First-principles data

According to r²SCAN molecular dynamics, one impact of a neutral 35 eV Ar atom on reconstructed F-terminated amorphous Al2O3 (normal-incidence trajectory, lateral offset 1.32 Å from F (0.7 Å above top) and 1.45 Å from Al (0.5 Å below top), T = 0 K) (remark: one trajectory, not a mean; a learned potential made the glass) has a final E_k(remaining atoms) at t = 232 fs of 11.32 eV, an increase in potential energy at the end of the 232 fs run of 11.97 eV and a total energy absorbed by the damping that represents the bulk at the final time of 232 fs of 8.84 eV.
According to r²SCAN molecular dynamics, one impact of a neutral 25 eV Ar atom on β-Si3N4 (0001) face with 6.0 F/nm² plus 6.0 NH/nm² (normal-incidence trajectory, lateral offset 0.15 Å from H (0.7 Å above top) and 0.52 Å from N (0.2 Å below top), T = 0 K) (remark: the slab is thin for this impact; one trajectory, not a mean) has a final E_k(remaining atoms) at t = 266 fs of 4.88 eV, an increase in potential energy at the end of the 266 fs run of 6.68 eV and a total energy absorbed by the damping that represents the bulk at the final time of 266 fs of 11.33 eV.